First-principles data

According to r2SCAN meta-GGA, La2Cu6Zn11 in R-3m has a net magnetic moment μ of 0.00 μB per atom.